Simulation summary

Li4Co3OF8 (#8), under biaxial strain of +1% in the (100) plane by r²SCAN → longest center-to-vertex distance in the F coordination polyhedron 2.208 angstrom, out-of-plane strain normal to (100) -0.751 %
NiCuAl intermetallic (#107), under biaxial strain of +1% in the (100) plane by PBEsol → DOS near E_F (about ±0.2 eV) 0.449 states/eV per atom, mean carrier speed at the Fermi energy 6.391 10⁵ m/s, total energy per atom referenced to zero strain -0.041 meV atom⁻¹
ScCu2GaO4 (scandium copper gallium oxide) (#164), 12 GPa by PBEsol → conduction-band effective mass 0.49 m₀
MnVCS (#156), under biaxial strain of +2.4% in the (0001) plane by PBE → magnetization M 0.51 Bohr magnetons per atom
WMoTe4 (tungsten molybdenum telluride) (#187) by r²SCAN+rVV10 (remark: without LO-TO splitting) → highest Γ-point phonon frequency 291 1/cm
SnSiGe2 (#115) by MACE-MPA-0 (machine-learned potential) → volume 25.0 A^3/atom
Ag2Se (Fm-3m) by PW91 → K_0 61 GPa
WMoO6 (tungsten molybdenum oxide) (#38) by HSE06 → calculated minimum direct band gap 1.940 eV